According to rev-vdW-DF2, the reaction Ni(CH3NC(CH3)NCH2)(Me-amd)* → Ni(Me-amd)* + CH3NC(CH3)NCH2* on Al-terminated Ni2Al3(10-11) (Me-amd: N,N'-dimethylacetamidinate) has a dTS(Ni-N), breaking bond of 2.79 Å, a TS imaginary mode frequency with a frozen slab (absolute value) of 73 cm^-1, a net atomic Bader charges summed over the adsorbate in the transition state of -3.93 e and a ΔZPE‡ (forward) of -0.01 eV.
At the rev-vdW-DF2 level, the reaction Ni(Me-amd)2* → Ni(Me-amd)* + Me-amd* on Ni/Si-terminated NiSi(111) precovered with 1.3 Me-amd per nm² (1.54 nm² cell, Me-amd: N,N'-dimethylacetamidinate) (remark: the surface itself rearranges) shows a dTS(Ni-N), breaking bond of 3.14 Å, a TS imaginary mode frequency with a frozen slab (absolute value) of 52 cm^-1, a net atomic Bader charges summed over the adsorbate in the transition state of -1.57 e and a ΔZPE‡ (forward) of -0.03 eV.